First-principles data

| crystal | space group | system | theory | result |
|---|---|---|---|---|
| CuGa4MnSe8 | R3m | - | DFT (PBEsol) | magnetic moment per atom 0.25 μ_B/atom |
| TiMnTe4 | C2/m | +1.6% biaxial strain in the (100) plane | r²SCAN+rVV10 | maximum first-shell bond length around manganese 2.759 Å; out-of-plane strain ε_⊥ for the (100) orientation -1.931 % |
| Nb3SnO8 | P2 | - | DFT (PBEsol) | average volume per atom 12.6 Å3/atom |
| Cs2AuBi | Cmcm | +3% biaxial strain in the (100) plane | DFT (PBEsol) | electron band mass 0.21 m₀ |